Computed values

According to DFT-PBEsol, BaSr$_3$O$_3$ (R3m) has a harmonic mean of the directional hole effective masses of 1.101 m0, an isotropic shear modulus μ (Hill approximation) of 12.84 GPa, an E$_{VRH}$ of 34.91 GPa, a largest normal-mode wavenumber at the simulation cell's Brillouin-zone center of 352.8 cm^-1, an excess enthalpy over a mechanical mixture of P-43m Ba$_4$O$_3$ and P-43m Sr$_4$O$_3$ of 6.435 meV atom⁻¹ and a Hill-averaged Poisson ratio of 0.359. According to HLE17, KRhSe$_2$ (P-3m1) has a harmonic mean of the directional hole effective masses of 1.809 m0. According to DFT-r2SCAN, aluminium niobate (AlNbO$_4$) (P2/c) (remark: doubtful) has a harmonic mean of the directional hole effective masses of 2.019 m0. At the rMS-RPBEl level, KIF6 (R-3) (remark: doubtful: this method may have relaxed the cell to another structure than the given one) shows a harmonic mean of the directional hole effective masses of 5.070 m0.